Computed values

TaMoS2Se2, sheet, +2% uniaxial strain along a shortest lattice vector; DFT (r2SCAN); lateral strain ε_lat (in-plane) -0.544 %
Gd3AsO7 (C222_1); DFT (r2SCAN); largest local magnetic moment (spin contribution) 6.746 μB
Ba2UMnS6 (Fm-3m), +1.5% uniaxial strain along [110]; r2SCAN+SOC; theoretical band gap Eg 0.24 eV
Nb5Ge3 (I4/mcm), at 15 GPa; hybrid DFT (HSE06); theoretical band gap Eg 0.00 eV; vs expt.: Nb5Ge3 (I4/mcm) at ambient pressure: band gap 0 eV (a metal, no gap)
Cr8Ir (I4/mmm); PET-OMat-S (machine-learned potential); volume per atom 12.0 Å³ per atom
Sr2Ca2MgCdP4 (Cm), -1% uniaxial strain along [100]; DFT (PBEsol); hole eff. mass (directional harmonic avg.) 0.395 m0; strain energy per atom 0.543 meV/atom; σ (uniaxial, tension positive) -0.684 GPa
BaPt2P (I4_1/amd); PET-OMat-S (machine-learned potential); volume per atom 26.9 Å³ per atom
Mg6Ir2Ag (P-3m1); optB86b-vdW (remark: doubtful: it includes the strain energy of another functional's geometry); formation energy -0.27 eV atom⁻¹
MgLa2SiO6 (R-3); DFT (r2SCAN); effective mass of electrons 0.86 m0
Pd2Ni (P-3m1); DFT (r2SCAN); volume per atom 13.9 Å³ per atom
Hf4GaGeC2 (P-6m2); PET-MAD-S 1.6 (machine-learned potential); volume per atom 16.0 Å³ per atom
Mg2VSb3 (Cmcm); DFT (r2SCAN) (remark: doubtful: a missing or small moment may come from starting with too little spin, or none); volume per atom 26.9 Å³ per atom